Formula & Theory & Remark & Result \\
\hline
interface of In$_{0.5}$Al$_{0.1875}$Ga$_{0.3125}$As with GaAs$_{1-x}$Sb$_{x}$ (x = 0.125), (001) orientation, at the in-plane lattice constant of InP & HSE06 + SOC & - & CBO (GaAs$_{0.875}$Sb$_{0.125}$ − In$_{0.5}$Al$_{0.1875}$Ga$_{0.3125}$As) -0.00838 eV; VBO (In$_{0.5}$Al$_{0.1875}$Ga$_{0.3125}$As − GaAs$_{0.875}$Sb$_{0.125}$) -0.353 eV; computed band gap of In$_{0.5}$Al$_{0.1875}$Ga$_{0.3125}$As 0.931 eV; computed band gap of GaAs$_{0.875}$Sb$_{0.125}$ 0.569 eV \\
interface of In$_{x}$Ga$_{1-x}$As (x = 0.5) with AlAs$_{1-x}$Sb$_{x}$ (x = 0.25), (001) orientation, at the in-plane lattice constant of In$_{0.25}$Al$_{0.75}$As & HSE06 + SOC & - & CBO (AlAs$_{0.75}$Sb$_{0.25}$ − In$_{0.5}$Ga$_{0.5}$As) 0.617 eV; VBO (In$_{0.5}$Ga$_{0.5}$As − AlAs$_{0.75}$Sb$_{0.25}$) 0.269 eV; computed band gap of In$_{0.5}$Ga$_{0.5}$As 0.727 eV; computed band gap of AlAs$_{0.75}$Sb$_{0.25}$ 1.61 eV \\
interface of In$_{0.125}$Ga$_{0.875}$As$_{0.625}$Sb$_{0.375}$ with In$_{0.25}$Al$_{0.6875}$Ga$_{0.0625}$As$_{0.4375}$Sb$_{0.5625}$, (001) orientation, at the in-plane lattice constant of InP & HSE06 + SOC & - & CBO (In$_{0.25}$Al$_{0.6875}$Ga$_{0.0625}$As$_{0.4375}$Sb$_{0.5625}$ − In$_{0.125}$Ga$_{0.875}$As$_{0.625}$Sb$_{0.375}$) 0.638 eV; VBO (In$_{0.125}$Ga$_{0.875}$As$_{0.625}$Sb$_{0.375}$ − In$_{0.25}$Al$_{0.6875}$Ga$_{0.0625}$As$_{0.4375}$Sb$_{0.5625}$) 0.127 eV; computed band gap of In$_{0.125}$Ga$_{0.875}$As$_{0.625}$Sb$_{0.375}$ 0.596 eV; computed band gap of In$_{0.25}$Al$_{0.6875}$Ga$_{0.0625}$As$_{0.4375}$Sb$_{0.5625}$ 1.36 eV \\
interface of In$_{x}$Ga$_{1-x}$As (x = 0.5) with Al$_{0.5}$Ga$_{0.5}$As$_{0.25}$Sb$_{0.75}$, (001) orientation, at the in-plane lattice constant of In$_{0.375}$Al$_{0.625}$As & HSE06 + SOC & - & CBO (Al$_{0.5}$Ga$_{0.5}$As$_{0.25}$Sb$_{0.75}$ − In$_{0.5}$Ga$_{0.5}$As) 0.825 eV; VBO (In$_{0.5}$Ga$_{0.5}$As − Al$_{0.5}$Ga$_{0.5}$As$_{0.25}$Sb$_{0.75}$) -0.453 eV; computed band gap of In$_{0.5}$Ga$_{0.5}$As 0.703 eV; computed band gap of Al$_{0.5}$Ga$_{0.5}$As$_{0.25}$Sb$_{0.75}$ 1.08 eV \\
interface of Si$_{1-x}$Ge$_{x}$ (x = 0.4375) with Si$_{1-x}$Ge$_{x}$ (x = 0.0625), (001) orientation, at the in-plane lattice constant of Si & HSE06 + SOC & - & CBO (Si$_{0.9375}$Ge$_{0.0625}$ − Si$_{0.5625}$Ge$_{0.4375}$) -0.133 eV; VBO (Si$_{0.5625}$Ge$_{0.4375}$ − Si$_{0.9375}$Ge$_{0.0625}$) 0.390 eV; computed band gap of Si$_{0.5625}$Ge$_{0.4375}$ 0.816 eV; computed band gap of Si$_{0.9375}$Ge$_{0.0625}$ 1.07 eV \\
interface of ZnO with Mg$_{0.125}$Cd$_{0.25}$Zn$_{0.625}$O, (0001) orientation, at the in-plane lattice constant of Cd$_{0.25}$Zn$_{0.75}$O & HSE06 + SOC & - & CBO (Mg$_{0.125}$Cd$_{0.25}$Zn$_{0.625}$O − ZnO) -0.302 eV; computed band gap of ZnO 2.47 eV; computed band gap of Mg$_{0.125}$Cd$_{0.25}$Zn$_{0.625}$O 2.10 eV \\
interface of β-Al$_{0.25}$In$_{0.25}$Ga$_{1.5}$O$_{3}$ with β-AlIn$_{x}$Ga$_{1-x}$O$_{3}$ (x = 0.5), (001) orientation, at the in-plane lattice constant of β-Al$_{0.25}$In$_{0.25}$Ga$_{1.5}$O$_{3}$ & a dielectric-dependent hybrid + SOC & - & CBO (β-AlIn$_{0.5}$Ga$_{0.5}$O$_{3}$ − β-Al$_{0.25}$In$_{0.25}$Ga$_{1.5}$O$_{3}$) 0.157 eV; computed band gap of β-Al$_{0.25}$In$_{0.25}$Ga$_{1.5}$O$_{3}$ 4.93 eV; computed band gap of β-AlIn$_{0.5}$Ga$_{0.5}$O$_{3}$ 5.13 eV \\
interface of GaAs$_{1-x}$Sb$_{x}$ (x = 0.8125) with AlAs, (110) orientation, at the in-plane lattice constant of In$_{0.34}$Al$_{0.66}$As & HSE06 + SOC & - & CBO (AlAs − GaAs$_{0.1875}$Sb$_{0.8125}$) 0.0764 eV; VBO (GaAs$_{0.1875}$Sb$_{0.8125}$ − AlAs) 1.31 eV; computed band gap of GaAs$_{0.1875}$Sb$_{0.8125}$ 0.489 eV; computed band gap of AlAs 1.87 eV \\
Si0.25Ge0.6875Sn0.0625/Si0.8125Ge0.1875 on Si0.75Ge0.25(001) & HSE06 + SOC & - & CBO (Si$_{0.8125}$Ge$_{0.1875}$ − Si$_{0.25}$Ge$_{0.6875}$Sn$_{0.0625}$) -0.235 eV; VBO (Si$_{0.25}$Ge$_{0.6875}$Sn$_{0.0625}$ − Si$_{0.8125}$Ge$_{0.1875}$) 0.732 eV; computed band gap of Si$_{0.25}$Ge$_{0.6875}$Sn$_{0.0625}$ 0.510 eV; computed band gap of Si$_{0.8125}$Ge$_{0.1875}$ 1.01 eV \\
interface of GaAs$_{1-x}$Sb$_{x}$ (x = 0.5625) with AlAs, (001) orientation, at the in-plane lattice constant of In$_{0.125}$Al$_{0.875}$As & HSE06 + SOC & - & CBO (AlAs − GaAs$_{0.4375}$Sb$_{0.5625}$) -0.104 eV; VBO (GaAs$_{0.4375}$Sb$_{0.5625}$ − AlAs) 1.23 eV; computed band gap of GaAs$_{0.4375}$Sb$_{0.5625}$ 0.786 eV; computed band gap of AlAs 1.91 eV \\
interface of In$_{0.5}$Ga$_{0.5}$As$_{0.9375}$Sb$_{0.0625}$ with Al$_{0.1875}$Ga$_{0.8125}$As$_{0.75}$Sb$_{0.25}$, (001) orientation, at the in-plane lattice constant of InP & HSE06 + SOC & - & CBO (Al$_{0.1875}$Ga$_{0.8125}$As$_{0.75}$Sb$_{0.25}$ − In$_{0.5}$Ga$_{0.5}$As$_{0.9375}$Sb$_{0.0625}$) 0.423 eV; VBO (In$_{0.5}$Ga$_{0.5}$As$_{0.9375}$Sb$_{0.0625}$ − Al$_{0.1875}$Ga$_{0.8125}$As$_{0.75}$Sb$_{0.25}$) -0.114 eV; computed band gap of In$_{0.5}$Ga$_{0.5}$As$_{0.9375}$Sb$_{0.0625}$ 0.562 eV; computed band gap of Al$_{0.1875}$Ga$_{0.8125}$As$_{0.75}$Sb$_{0.25}$ 0.872 eV \\
interface of In$_{0.25}$Ga$_{0.75}$As$_{0.75}$Sb$_{0.25}$ with Al$_{0.625}$Ga$_{0.375}$As$_{0.4375}$Sb$_{0.5625}$, (001) orientation, at the in-plane lattice constant of InP & HSE06 + SOC & - & CBO (Al$_{0.625}$Ga$_{0.375}$As$_{0.4375}$Sb$_{0.5625}$ − In$_{0.25}$Ga$_{0.75}$As$_{0.75}$Sb$_{0.25}$) 0.844 eV; VBO (In$_{0.25}$Ga$_{0.75}$As$_{0.75}$Sb$_{0.25}$ − Al$_{0.625}$Ga$_{0.375}$As$_{0.4375}$Sb$_{0.5625}$) 0.109 eV; computed band gap of In$_{0.25}$Ga$_{0.75}$As$_{0.75}$Sb$_{0.25}$ 0.534 eV; computed band gap of Al$_{0.625}$Ga$_{0.375}$As$_{0.4375}$Sb$_{0.5625}$ 1.49 eV \\
interface of In$_{0.1875}$Ga$_{0.8125}$As$_{0.5625}$P$_{0.4375}$ with In$_{0.3125}$Ga$_{0.6875}$As$_{0.4375}$P$_{0.5625}$, (001) orientation, at the in-plane lattice constant of GaAs & HSE06 + SOC & - & CBO (In$_{0.3125}$Ga$_{0.6875}$As$_{0.4375}$P$_{0.5625}$ − In$_{0.1875}$Ga$_{0.8125}$As$_{0.5625}$P$_{0.4375}$) -0.0298 eV; VBO (In$_{0.1875}$Ga$_{0.8125}$As$_{0.5625}$P$_{0.4375}$ − In$_{0.3125}$Ga$_{0.6875}$As$_{0.4375}$P$_{0.5625}$) 0.0490 eV; computed band gap of In$_{0.1875}$Ga$_{0.8125}$As$_{0.5625}$P$_{0.4375}$ 1.52 eV; computed band gap of In$_{0.3125}$Ga$_{0.6875}$As$_{0.4375}$P$_{0.5625}$ 1.54 eV \\
interface of PbTiO$_{3}$ with NaTa$_{x}$Sb$_{1-x}$O$_{3}$ (x = 0.5), (001) orientation, at the in-plane lattice constant of NaTa$_{0.5}$Sb$_{0.5}$O$_{3}$ & a dielectric-dependent hybrid + SOC & this method failed a lab check: barrier for electrons & CBO (NaTa$_{0.5}$Sb$_{0.5}$O$_{3}$ − PbTiO$_{3}$) 1.19 eV \\
In0.25Ga0.75N/Al0.8125Ga0.1875N on GaN(0001) & HSE06 + SOC & - & CBO (Al$_{0.8125}$Ga$_{0.1875}$N − In$_{0.25}$Ga$_{0.75}$N) 1.68 eV; computed band gap of In$_{0.25}$Ga$_{0.75}$N 2.30 eV; computed band gap of Al$_{0.8125}$Ga$_{0.1875}$N 4.67 eV \\
interface of GaAs with Al$_{0.3125}$Ga$_{0.6875}$As$_{0.5625}$Sb$_{0.4375}$, (001) orientation, at the in-plane lattice constant of GaAs & HSE06 + SOC & - & CBO (Al$_{0.3125}$Ga$_{0.6875}$As$_{0.5625}$Sb$_{0.4375}$ − GaAs) 0.270 eV; VBO (GaAs − Al$_{0.3125}$Ga$_{0.6875}$As$_{0.5625}$Sb$_{0.4375}$) -0.433 eV; computed band gap of GaAs 1.30 eV; computed band gap of Al$_{0.3125}$Ga$_{0.6875}$As$_{0.5625}$Sb$_{0.4375}$ 1.14 eV \\
In0.875Ga0.125As/In0.5Al0.5As on In0.375Al0.625As(110) & HSE06 + SOC & - & CBO (In$_{0.5}$Al$_{0.5}$As − In$_{0.875}$Ga$_{0.125}$As) 0.654 eV; VBO (In$_{0.875}$Ga$_{0.125}$As − In$_{0.5}$Al$_{0.5}$As) 0.410 eV; computed band gap of In$_{0.875}$Ga$_{0.125}$As 0.418 eV; computed band gap of In$_{0.5}$Al$_{0.5}$As 1.48 eV \\
interface of CdSe with CdS$_{1-x}$Te$_{x}$ (x = 0.625), (001) orientation, at the in-plane lattice constant of ZnTe & HSE06 + SOC & - & CBO (CdS$_{0.375}$Te$_{0.625}$ − CdSe) 0.331 eV; VBO (CdSe − CdS$_{0.375}$Te$_{0.625}$) -0.629 eV; computed band gap of CdSe 1.38 eV; computed band gap of CdS$_{0.375}$Te$_{0.625}$ 1.08 eV \\
interface of In$_{x}$Ga$_{1-x}$As (x = 0.5) with Al$_{0.5}$Ga$_{0.5}$As$_{0.5}$Sb$_{0.5}$, (001) orientation, at the in-plane lattice constant of In$_{0.25}$Al$_{0.75}$As & HSE06 + SOC & - & CBO (Al$_{0.5}$Ga$_{0.5}$As$_{0.5}$Sb$_{0.5}$ − In$_{0.5}$Ga$_{0.5}$As) 0.838 eV; VBO (In$_{0.5}$Ga$_{0.5}$As − Al$_{0.5}$Ga$_{0.5}$As$_{0.5}$Sb$_{0.5}$) -0.202 eV; computed band gap of In$_{0.5}$Ga$_{0.5}$As 0.727 eV; computed band gap of Al$_{0.5}$Ga$_{0.5}$As$_{0.5}$Sb$_{0.5}$ 1.36 eV \\
Zn0.4375Cd0.5625Se/Hg0.5625Cd0.4375S on InP(110) & HSE06 + SOC & - & CBO (Hg$_{0.5625}$Cd$_{0.4375}$S − Zn$_{0.4375}$Cd$_{0.5625}$Se) -0.769 eV; VBO (Zn$_{0.4375}$Cd$_{0.5625}$Se − Hg$_{0.5625}$Cd$_{0.4375}$S) 0.129 eV; computed band gap of Zn$_{0.4375}$Cd$_{0.5625}$Se 1.68 eV; computed band gap of Hg$_{0.5625}$Cd$_{0.4375}$S 1.04 eV \\
In0.5625Ga0.4375As/Al0.3125Ga0.6875As0.4375Sb0.5625 on InP(001) & HSE06 + SOC & - & CBO (Al$_{0.3125}$Ga$_{0.6875}$As$_{0.4375}$Sb$_{0.5625}$ − In$_{0.5625}$Ga$_{0.4375}$As) 0.837 eV; VBO (In$_{0.5625}$Ga$_{0.4375}$As − Al$_{0.3125}$Ga$_{0.6875}$As$_{0.4375}$Sb$_{0.5625}$) -0.310 eV; computed band gap of In$_{0.5625}$Ga$_{0.4375}$As 0.601 eV; computed band gap of Al$_{0.3125}$Ga$_{0.6875}$As$_{0.4375}$Sb$_{0.5625}$ 1.13 eV \\
interface of Si$_{1-x}$Ge$_{x}$ (x = 0.875) with Si$_{1-x}$Ge$_{x}$ (x = 0.125), (001) orientation, at the in-plane lattice constant of Si$_{0.375}$Ge$_{0.625}$ & HSE06 + SOC & - & CBO (Si$_{0.875}$Ge$_{0.125}$ − Si$_{0.125}$Ge$_{0.875}$) -0.617 eV; VBO (Si$_{0.125}$Ge$_{0.875}$ − Si$_{0.875}$Ge$_{0.125}$) 0.533 eV; computed band gap of Si$_{0.125}$Ge$_{0.875}$ 0.834 eV; computed band gap of Si$_{0.875}$Ge$_{0.125}$ 0.750 eV \\
interface of GaN with In$_{x}$Al$_{1-x}$N (x = 0.0625), (0001) orientation, at the in-plane lattice constant of AlN & HSE06 + SOC & - & CBO (In$_{0.0625}$Al$_{0.9375}$N − GaN) 0.957 eV; computed band gap of GaN 3.32 eV; computed band gap of In$_{0.0625}$Al$_{0.9375}$N 4.97 eV \\
interface of In$_{0.5625}$Ga$_{0.4375}$As$_{0.875}$P$_{0.125}$ with In$_{x}$Al$_{1-x}$As (x = 0.375), (001) orientation, at the in-plane lattice constant of InP & HSE06 + SOC & - & CBO (In$_{0.375}$Al$_{0.625}$As − In$_{0.5625}$Ga$_{0.4375}$As$_{0.875}$P$_{0.125}$) 0.654 eV; VBO (In$_{0.5625}$Ga$_{0.4375}$As$_{0.875}$P$_{0.125}$ − In$_{0.375}$Al$_{0.625}$As) 0.249 eV; computed band gap of In$_{0.5625}$Ga$_{0.4375}$As$_{0.875}$P$_{0.125}$ 0.707 eV; computed band gap of In$_{0.375}$Al$_{0.625}$As 1.61 eV \\